RPBE//rev-vdW-DF2 run on Al(C2H5)3 adsorbed on Al-terminated γ-TiAl(110) precovered with 17.5 Al per nm², 1.37 nm² cell (remark: the same calculation in rev-vdW-DF2 missed its lab check on clean surfaces; an adsorbed state may be short-lived; it may split as it lands) finished: adsorption energy relative to that on the clean surface (positive = destabilized) = -0.04 eV
DD-r²SCAN + one-dimensional multiphonon theory with HSE06 coupling run on ordered Hf0.5Zr0.5O2 (Pc), oxygen interstitial, net spin 1 μB at charge +1 and 0 μB at charge 0 (remark: one charge is never the lowest (negative U); the carrier changes its orbital on the way; the host also self-traps holes; from an extrapolated curve; depends on where the coupling is taken; such values missed their lab check badly, and real capture can be far faster) finished: direct multiphonon hole capture cross-section at 300 K, charge state 0 = 6e-16 cm²
GGA-PBEsol run on diffusion of the Si vacancy along the coincidence interface of tetragonal WSi2(110) with Ta-terminated WC-type TaN(0001), matched at 4:9 surface cells, rotated by 0.2°, TaN strained by 3.1% and 2.3% (remark: the same calculation in r2SCAN missed its lab check; an idealized interface) finished: ΔE_seg (reference: same defect in bulk WSi2, negative = segregation favored) = -0.85 eV
r²SCAN run on amorphous In-Ga-Zn oxide (In:Ga:Zn = 2:1:3), O atom (bonded to 1 In, 1 Ga and 2 Zn; 3.19 Å from the defect) at an O vacancy holding one H (charge +1; as H on metal; the missing O was bonded to 3 In and 1 Zn; nearest metals In at 2.0 Å, Zn at 2.3 Å, In at 2.4 Å, In at 2.5 Å and Zn at 2.8 Å) (remark: such values missed their lab check; a learned potential made the glass; the sign means little, as η is near 1) finished: NQCC C_Q for ¹⁷O = 2.96 MHz, asymmetry ηQ of the quadrupole coupling tensor = 0.97
optB88-vdW//rev-vdW-DF2 run on the reaction SiH3CH3* → CH3* + SiH3* on Si-terminated PtSi(011) (axes b < a < c) precovered with 5.1 F per nm², 1.58 nm² cell (remark: the same calculation in rev-vdW-DF2 missed its lab check on clean surfaces' barriers; it may split as it lands) finished: ETS − EIS, with the adsorbed reactant as initial state = 2.13 eV
B2GP-PLYP-D3(BJ)//ωB97X-D3(BJ) run on gas-phase dissociative electron attachment e⁻ + CrO2(OH)(OtBu) → CrO2(OtBu) + OH⁻ (remark: not checked against measurements; the double hybrid and the other functionals disagree; spin-contaminated) finished: 0 K thermochemical threshold energy = 4.36 eV
PBEsol ΔSCF on r²SCAN+rVV10 geometries run on O(2×2)/Ru(0001) surface with hcp-site O at 1/4 ML coverage, Si atom (bonded to 4 Br, and to O of the surface) of intact adsorbed SiBr4, coverage 0.99 per nm² (remark: its lab check passed, but had no case like this; at best metastable, as a reacted form is lower) finished: Si 2p3/2 core-level binding energy relative to EF (calibrated against one experimental peak) = 102.01 eV
PBEsol on HSE06 geometries run on tetragonal rutile tin dioxide, pair made of a nitrogen dopant on an oxygen site and a zinc dopant on a tin site, charge 0, spin 1/2, about C1 symmetry, nucleus: Zn with 5 O at 1.92 to 2.22 Å, part of the defect, 2.46 Å from the atom with the most spin finished: eQV_zz/h (⁶⁷Zn) = 16.7 MHz, net unpaired spin inside the atomic Voronoi polyhedron = 0.026 electrons
G0W0@ωB97X-D3(BJ)//ωB97X-D3(BJ) run on gaseous Ni(CO)3(PMe3), name: tricarbonyl(trimethylphosphine)nickel (remark: not checked against measurements) finished: ionization energy of occupied level 13, counted from the highest, degenerate levels grouped = 15.5 eV, ionization energy of occupied level 14, counted from the highest, degenerate levels grouped = 15.9 eV, ionization energy of occupied level 15, counted from the highest, degenerate levels grouped = 18.2 eV, ionization energy of occupied level 16, counted from the highest, degenerate levels grouped = 18.4 eV, ionization energy of occupied level 17, counted from the highest, degenerate levels grouped = 18.7 eV, ionization energy of occupied level 18, counted from the highest, degenerate levels grouped = 22.9 eV
ωB97X-D3(BJ) run on gaseous S(OEt)2, name: diethoxosulfur finished: central atom–ligand distance d(S–O) = 1.628 Å, O–S–O angle = 103 deg
RPBE//r²SCAN+rVV10 run on 0.9 O atoms nm⁻² on initially bare CoSi2(111) ending in a Si-Co-Si trilayer, removal of one surface atom as CoO(g), 1.10 nm² cell (remark: not checked against measurements; an upper bound) finished: E_removal (easiest site found, any ligands from the surface) = 6.14 eV
rev-vdW-DF2 run on amorphous SiO2 slab bearing 4.1 OH per square nanometer of surface, band of the wag of CH2 bonded to C and Si (mixed with the rock of CH3 bonded to C; one mode per cell) at the reacting site before the step O-H* + O-Si(nPr)Cl2* → (O)2Si(nPr)Cl* + HCl (earlier: Si(nPr)Cl3 binds at O-H and loses Cl as HCl), 1.5 nm² cell (remark: such values missed their lab check in r2SCAN+rVV10; one small patch, and a learned potential made the glass) finished: ν̃_harm = 1189 cm⁻¹
r²SCAN run on w-GaN:In with In at 8.33% of cation sites, (0001) film at -3% biaxial strain, one quasi-random Ga44In4N48 cell, uniform polarization reversal through the layered hexagonal structure (remark: not checked against measurements) finished: energy barrier to polarisation reversal, ΔEb = 660.5 meV per formula unit, energy of the switched state relative to the initial state, with the dopant sites unchanged = 0.0 meV per formula unit, ½ΔP on switching, c-axis component = 143.5 μC/cm2
ωB97M-V//ωB97X-D3(BJ) run on protonolysis reaction WCl3F2(g) + HF(g) → WCl2F3(g) + HCl(g) finished: κ_Eckart (highest TS, 100 °C) = 1, κ_Eckart (highest TS, 200 °C) = 1, κ_Eckart (highest TS, 300 °C) = 1, κ_Eckart (highest TS, 400 °C) = 1
B3LYP-D4/C-PCM with 12 explicit outer waters run on [Hf(H2PO4)2(H2O)6]²⁺ complex in water, dodecahedral, singlet, ligand bound by 2 phosphoryl O, protonated at phosphoryl O ×4; ligand, in any protonation state: phosphate finished: average bond distance between Hf and the phosphoryl O of the ligand = 2.082 Å, average Hf–OH₂ bond length = 2.271 Å, count of donated hydrogen bonds to outer-sphere water = 13, hydrogen-bond number NHB (donor: outer waters, acceptor: solute) = 4
HISS run on C interstitial near the nitrided SiO2/4H-SiC interface on the polar faces, 0.6 Å into the amorphous SiO2 from interface 2, the C face, (000-1), of 4H-SiC against nitrided SiO2, bonded to 1 N + 1 O + 1 Si at charge +2, bonded to 1 N + 1 O + 2 Si at charge -2 (remark: one site in one model; includes a wider rearrangement of the stack; the same calculation in HSE06 missed its lab check) finished: disproportionation energy U_eff for 2 D^q → D^(q+1) + D^(q−1), q = -1 = 1.01 eV